Calculated properties

Calculations on chlorine incorporated on the aluminum sublattice at the Σ5 (310) symmetric tilt grain boundary about [001] in CsCl-type RuAl (1.18 solute atoms/nm²) with DFT-r2SCAN yield a smallest distance between an chlorine atom and any ruthenium atom of 2.31 Å, a smallest distance between an chlorine atom and any aluminum atom of 2.62 Å, a Bader-analysis charge state of the chlorine solute (negative = electrons gained) of -0.69 e and a segregation-induced normal expansion of the grain boundary, relative to the undecorated boundary of 0.04 Å.
Calculations on O-deficient site (V_O) with 2 F added, close to the a-HfO2/a-In2O3 interface (2.0 Å into the a-HfO2 from interface 1) with DFT-r2SCAN (remark: one site in one model; the glass itself may hold the carrier; the same calculation in HSE06 missed its lab check) yield an E_t − E_v (+1/0), a-In2O3 of 0.26 eV.